Computed values

Y2Al3Ge2 (C2/m) by r²SCAN -> bulk modulus 85 GPa